Calculated properties

[rev-vdW-DF2//r2SCAN+rVV10] clean monoclinic HfO2(-111) surface, ligand transfer O* + Hacnac → O-H* + acnac* (acnac = 4-iminopent-2-en-2-olate), which hands acnac to a top Hf atom (originally bonded to 6 O), 1.31 nm² cell (remark: not checked against measurements): adsorption energy before reaction (negative if bound) = -1.87 eV, reaction energy (from the separated reactants to the product) = -1.84 eV, reaction energy (from the separated reactants to the product, in the surface's lowest form found) = -2.13 eV
[HSE06-D3(BJ)//r2SCAN+rVV10 with a CCSD(T) cluster correction] Ge(100) 2×1 with both atoms of every dimer bearing one Cl, etch step (*Ge)GeCl3 + F(g) → *Ge• + GeCl3F(g) (F• breaking the last Ge-Ge back bond; once the site has reacted with 2 Cl2), 1.28 nm² cell (remark: not checked against measurements; includes the strain of a crowded layer): adsorption energy before reaction (negative if bound) = -0.10 eV
[rev-vdW-DF2//r2SCAN+rVV10] α-cristobalite SiO2(101) with 4.9 single silanols per nm², reaction O-GeCl3* + Sb(SiMe3)3 → O-GeCl2(Sb(SiMe3)2)* + SiMe3Cl (ligand swap with a co-reactant; following O-H* + GeCl4 → O-GeCl3* + HCl; the grafted Ge is bonded to one O of the surface), 1.63 nm² cell (remark: not checked against measurements; that state lies past the path's highest saddle): adsorption energy before reaction (negative if bound) = -0.93 eV
[RPBE//r2SCAN+rVV10] clean InAs(111)B-(2×2) surface, reaction Si2H6(g) → SiH3* + SiH3* (dissociative adsorption) at two atoms of one trimer (bare As and bare As), 1.92 nm² cell (remark: not checked against measurements): adsorption energy before reaction (negative if bound) = 0.37 eV, reaction energy (from the separated reactants to the product) = 0.34 eV
[HSE06-D3(BJ)//r2SCAN+rVV10 with a ωB97M-V cluster correction] 4H-SiC(11-20) with an adlayer of H, reaction CH4(g) + H* → CH3* + H2(g) (exchange with a surface group; the two bonds swap partners) at a surface Si atom, 1.07 nm² cell (remark: not checked against measurements): adsorption energy before reaction (negative if bound) = -0.15 eV, reaction energy (from the separated reactants to the separated products) = 0.28 eV, reaction energy (from the separated reactants to the adsorbed products, before desorption) = 0.22 eV, desorption energy of the gaseous product = 0.06 eV
[RPBE//r2SCAN+rVV10] (100) surface of Si0.5Ge0.5 in the 2×1 reconstruction with one H at each end of every dimer, etch step Cl2(g) → Cl (on a further Ge) + Cl (on a further Si), with the surface's Ge-Si parted (the first reaction of Cl2 near the Si-Ge dimer bond of (*GeH)(*Si)2SiH), at a site with one Si that starts bonded to H at 1.49, Si at 2.35, Si at 2.36 and Ge at 2.46 Å, 1.22 nm² cell (remark: not checked against measurements; one random arrangement of the alloy): adsorption energy before reaction (negative if bound) = 0.11 eV, reaction energy (from the separated reactants to the product) = -2.31 eV
[r2SCAN+rVV10] Si(110), with one F on each top Si atom, etch step F2(g) → F (on the site's own Si and its neighbour Si) + F (on the site's own Si), with the surface's Si-Si (the named bond) parted (the first reaction of F2 near the Si-Si chain bond of (*Si)(*SiF)SiF2; once the site has reacted with 1 F2), 1.25 nm² cell (remark: not checked against measurements): adsorption energy before reaction (negative if bound) = -0.17 eV, reaction energy (from the separated reactants to the product) = -7.20 eV
[rev-vdW-DF2//r2SCAN+rVV10] hydroxylated monoclinic ZrO2(001) with 7.5×10¹⁴ cm⁻² bridging OH groups, reaction O-H* + AlCl3 → O-AlCl2* + HCl (first ligand exchange), 1.07 nm² cell (remark: not checked against measurements): adsorption energy before reaction (negative if bound) = -2.41 eV, reaction energy (from the separated reactants to the separated products) = -1.71 eV, reaction energy (from the separated reactants to the separated products, at the best site found) = -2.15 eV, reaction energy (from the separated reactants to the adsorbed products, before desorption) = -2.18 eV, desorption energy of the gaseous product = 0.46 eV
[RPBE//r2SCAN+rVV10] hydroxylated rutile SnO2(110) with 4.7 terminal OH and 4.7 μ-OH per nm², reaction O-H* + ZnEt2 → O-ZnEt* + C2H6 (first ligand exchange), 1.29 nm² cell (remark: not checked against measurements; charge probably enters the slab's conduction band, so it's sensitive to the k-mesh and method; sensitive to the slab's thickness; the path was followed in a higher electronic state; the surface has already gained unpaired spins): adsorption energy before reaction (negative if bound) = -0.15 eV
[rev-vdW-DF2//r2SCAN+rVV10] β-ZrF4(100), ligand transfer F* + TiCl4 → Cl* + TiFCl3, which hands Cl to a top Zr atom (originally bonded to 6 F; already with 1 Cl in place of as many F), 1.54 nm² cell (remark: not checked against measurements): adsorption energy before reaction (negative if bound) = -0.47 eV, reaction energy (from the separated reactants to the separated products) = 0.28 eV, reaction energy (from the separated reactants to the adsorbed products, before desorption) = -0.10 eV, desorption energy of the gaseous product = 0.39 eV
[r2SCAN+rVV10] bare α-Al2O3(0001), reaction Ta(NMe2)5 → Ta(NMe2)4* + NMe2* (dissociative adsorption), 1.37 nm² cell (remark: not checked against measurements): adsorption energy before reaction (negative if bound) = -2.81 eV, reaction energy (from the separated reactants to the product) = -4.12 eV, reaction energy (from the separated reactants to the product, at the best site found) = -4.33 eV
[rev-vdW-DF2//r2SCAN+rVV10] β-phase Si3N4 (0001) surface functionalized with OH at 6.0 groups/nm² and NH at 6.0 groups/nm², etch step (*N)2SiF2 + HF(g) → (*N)SiF3 + *NH (HF breaking the Si-N back bond; once the site has reacted with 1 HF; the site also has a dative bond to *NH2), 1.50 nm² cell (remark: not checked against measurements; the surface is metastable, as it has a lower form): adsorption energy before reaction (negative if bound) = -0.68 eV, reaction energy (from the separated reactants to the product) = -0.84 eV
[rev-vdW-DF2//r2SCAN+rVV10] bare wurtzite ZnO(10-10), reaction Ta(NMe2)5 → Ta(NMe2)4* + NMe2* (dissociative adsorption), 1.34 nm² cell (remark: not checked against measurements): adsorption energy before reaction (negative if bound) = -1.82 eV, reaction energy (from the separated reactants to the product) = -2.38 eV
[ωB97M-V//r2SCAN+rVV10] bare ZnS(110) of the F4̄3m zinc-blende polymorph, etch step Br2(g) → Br (on 1 S) + Br (on 2 Zn) (Br2 breaking its Br-Br bond), 1.22 nm² cell (remark: not checked against measurements): adsorption energy before reaction (negative if bound) = -0.43 eV, reaction energy (from the separated reactants to the product) = -0.46 eV
[RPBE//r2SCAN+rVV10] InN (0001) surface, 2×2, In adatoms, otherwise adsorbate-free, reaction Zn(C2H5)2(g) → ZnC2H5* + C2H5* (dissociative adsorption; ZnC2H5 goes to the In rest atom and C2H5 to the In adatom) at an adatom and the nearest rest atom (bare In and bare In), 1.30 nm² cell (remark: not checked against measurements; an electron probably moves on adsorption; its electronic state is in doubt; the surface has already gained unpaired spins): adsorption energy before reaction (negative if bound) = 0.19 eV
[RPBE//r2SCAN+rVV10] clean Ta(110), reaction ZnEt2 → ZnEt* + Et* (dissociative adsorption), 1.23 nm² cell (remark: not checked against measurements): adsorption energy before reaction (negative if bound) = -0.56 eV, reaction energy (from the separated reactants to the product) = -1.53 eV, reaction energy (from the separated reactants to the product, at the best site found) = -1.58 eV
[rev-vdW-DF2//r2SCAN+rVV10] clean AlAs(001)-c(4×4)β, reaction H2S(g) → SH* + H* (dissociative adsorption) at the two atoms of one dimer (bare As and bare As), the dimer is the middle one of its block, 1.28 nm² cell (remark: not checked against measurements): adsorption energy before reaction (negative if bound) = -0.20 eV, reaction energy (from the separated reactants to the product) = 0.77 eV
[RPBE//r2SCAN+rVV10] ZnF2(110) with a single extra ZnF2 formula unit, ligand transfer F* + Hhfac → hfac* + HF, which hands hfac to the added Zn atom (originally bonded to 5 F), 1.65 nm² cell (remark: not checked against measurements): adsorption energy before reaction (negative if bound) = -0.07 eV, reaction energy (from the separated reactants to the separated products) = 0.00 eV, reaction energy (from the separated reactants to the adsorbed products, before desorption) = -0.09 eV, desorption energy of the gaseous product = 0.09 eV
[RPBE//r2SCAN+rVV10] H-terminated GaN(000-1), reaction AlCl3(g) + H* → AlCl2* + HCl(g) (exchange with a surface group; the molecule's Cl atom bonds to the surface group's H atom, and the rest of the molecule stays on the surface) at a surface N atom, H on three top atoms in four, 1.05 nm² cell (remark: not checked against measurements): adsorption energy before reaction (negative if bound) = -2.18 eV, reaction energy (from the separated reactants to the separated products) = 0.09 eV
[ωB97M-V//r2SCAN+rVV10 with a CCSD(T) cluster correction] H/Ge(001)-(2×1), reaction SiH2Cl2(g) + H* → SiHCl2* + H2(g) (exchange with a surface group; the two bonds swap partners) at a surface Sn atom next to Ge, 2.56 nm² cell (remark: not checked against measurements): adsorption energy before reaction (negative if bound) = -0.33 eV, reaction energy (from the separated reactants to the separated products) = -0.43 eV, reaction energy (from the separated reactants to the adsorbed products, before desorption) = -0.51 eV, desorption energy of the gaseous product = 0.08 eV
[ωB97M-V//r2SCAN+rVV10] otherwise H-saturated diamond(001)-2×1 slab, reaction H(g) + SiH3* → SiH2* + H2(g) (abstraction by a radical) at a surface C atom, a neighbouring C bears H, 1.01 nm² cell (remark: not checked against measurements): adsorption energy before reaction (negative if bound) = 0.06 eV, reaction energy (from the separated reactants to the separated products) = -0.51 eV, reaction energy (from the separated reactants to the adsorbed products, before desorption) = -0.57 eV, desorption energy of the gaseous product = 0.06 eV
[r2SCAN+rVV10] 5-coordinate surface site on α-AlF3(01-12), ligand transfer F* + BCl3 → Cl* + BFCl2, which hands Cl to a top Al atom (originally bonded to 5 F; already with 2 Cl in place of as many F), 1.92 nm² cell (remark: not checked against measurements): adsorption energy before reaction (negative if bound) = -1.11 eV